Calculated properties

Cd4Mn2O7 (Cmce) | PBE+U | ΔEf: -1.52 eV per atom